Simulation summary

Crystal, Space group, Method, Result
Zr2Nb, P4/nmm, r2SCAN, mean Bader charge (Zr) 0.22 e; mean Bader charge (Nb) -0.43 e
SrCaIrGa, "R3m, no. 160", r2SCAN+rVV10, mean Bader charge (Sr) 1.11 e; mean Bader charge (Ca) 0.96 e; mean Bader charge (Ir) -2.01 e; mean Bader charge (Ga) -0.06 e
AgSnSbS4, "Imma, no. 74", r2SCAN, mean Bader charge (Ag) 0.49 e; mean Bader charge (Sn) 1.68 e; mean Bader charge (Sb) 1.30 e; mean Bader charge (S) -0.87 e
TeI3Br, "Pmn21, no. 31", r2SCAN+rVV10, mean Bader charge (Te) 0.78 e; mean Bader charge (I) -0.13 e; mean Bader charge (Br) -0.37 e
CuGaAl6, "P4/mmm, no. 123", r2SCAN, mean Bader charge (Cu) -0.98 e; mean Bader charge (Ga) -0.90 e; mean Bader charge (Al) 0.31 e
Mg3Au12Ga, P4/mmm, r2SCAN, mean Bader charge (Mg) 1.65 e; mean Bader charge (Au) -0.47 e; mean Bader charge (Ga) 0.67 e
V11W2, "R-3m, no. 166", r2SCAN, mean Bader charge (V) 0.12 e; mean Bader charge (W) -0.67 e
C22H18Cl4O4, "C2/m, no. 12", r2SCAN+rVV10, mean Bader charge (C) 0.16 e; mean Bader charge (H) 0.10 e; mean Bader charge (O) -1.19 e; mean Bader charge (Cl) -0.17 e
MgMnSc2O6, "R-3, no. 148", r2SCAN+U, mean Bader charge (Mg) 1.76 e; mean Bader charge (Mn) 2.03 e; mean Bader charge (Sc) 2.09 e; mean Bader charge (O) -1.33 e
Am2O2Se, "P-3m1, no. 164", r2SCAN, mean Bader charge (Am) 1.92 e; mean Bader charge (O) -1.32 e; mean Bader charge (Se) -1.20 e
Ca2Mn(BO3)2, "C2/m, no. 12", r2SCAN+U, mean Bader charge (Ca) 1.63 e; mean Bader charge (Mn) 1.56 e; mean Bader charge (B) 2.39 e; mean Bader charge (O) -1.60 e
Ba3YTe4, P2/c, r2SCAN+rVV10, mean Bader charge (Ba) 1.33 e; mean Bader charge (Y) 1.82 e; mean Bader charge (Te) -1.45 e
Ag4S2F, Cmcm, r2SCAN, mean Bader charge (Ag) 0.53 e; mean Bader charge (S) -0.66 e; mean Bader charge (F) -0.78 e
Au2CuAl, "Cm, no. 8", r2SCAN, mean Bader charge (Au) -0.96 e; mean Bader charge (Cu) 0.07 e; mean Bader charge (Al) 1.85 e
Y2Cu2Sn3, "Cmcm, no. 63", r2SCAN, mean Bader charge (Y) 1.59 e; mean Bader charge (Cu) -0.35 e; mean Bader charge (Sn) -0.82 e
C6H3N3O9, "P21, no. 4", r2SCAN+rVV10, mean Bader charge (C) 0.59 e; mean Bader charge (H) 0.66 e; mean Bader charge (O) -0.72 e; mean Bader charge (N) 0.31 e
TlPbBr2Cl, "Cmcm, no. 63", r2SCAN+rVV10, mean Bader charge (Tl) 0.72 e; mean Bader charge (Pb) 1.24 e; mean Bader charge (Br) -0.63 e; mean Bader charge (Cl) -0.70 e
AgCd2InSe4, "I-42m, no. 121", r2SCAN+rVV10, mean Bader charge (Ag) 0.32 e; mean Bader charge (Cd) 0.81 e; mean Bader charge (In) 1.15 e; mean Bader charge (Se) -0.77 e
La6PtTe2, "P-62m, no. 189", r2SCAN+rVV10, mean Bader charge (La) 0.87 e; mean Bader charge (Pt) -2.14 e; mean Bader charge (Te) -1.54 e
Cs5TlF6, C2/m, r2SCAN, mean Bader charge (Cs) 0.89 e; mean Bader charge (Tl) 0.82 e; mean Bader charge (F) -0.88 e
Cs2CrCl4F2, C2/m, r2SCAN+U+rVV10, mean Bader charge (Cs) 0.89 e; mean Bader charge (Cr) 2.00 e; mean Bader charge (Cl) -0.61 e; mean Bader charge (F) -0.66 e
ScTaFe2, "P4/mmm, no. 123", r2SCAN, mean Bader charge (Sc) 1.43 e; mean Bader charge (Ta) 0.70 e; mean Bader charge (Fe) -1.06 e
C6N2Se2S2Cl2, "P21/c, no. 14", r2SCAN+rVV10, mean Bader charge (C) 0.22 e; mean Bader charge (N) -1.18 e; mean Bader charge (Se) 0.73 e; mean Bader charge (S) 0.01 e; mean Bader charge (Cl) -0.21 e
Sc3Zr2Al, "Cmmm, no. 65", r2SCAN, mean Bader charge (Sc) 1.00 e; mean Bader charge (Zr) -0.57 e; mean Bader charge (Al) -1.86 e